At the transition-state theory on r²SCAN+rVV10 (no better than guessing on published processes) level, the initial uptake of Hf(NO3)4 after the inhibitor aniline (100 Pa; a full layer wherever it stays) on pristine Cu(111) compared to a-SiO2 with a surface OH density of 4.1 per nm² (precursor partial pressure 10 Pa) (remark: this method missed its lab check on sticking probabilities; first steps on ideal surfaces, not a film's selectivity; one patch of a glass that a learned potential made; the limits are for a further step that takes 1 s or no time; the slab has a lower form; this approach missed its lab check on selectivity; uptake on Cu(111) is rough) shows a lower bound on the orders of magnitude by which uptake is faster on Cu(111) than on SiO2 at 150 °C of -18.8, a lower bound on the orders of magnitude by which uptake is faster on Cu(111) than on SiO2 at 250 °C of -16.0, an upper bound of log_10(r_Cu(111)/r_SiO2), r = uptake rate, at 150 °C of -15.3 and an upper bound of log_10(r_Cu(111)/r_SiO2), r = uptake rate, at 250 °C of -12.1.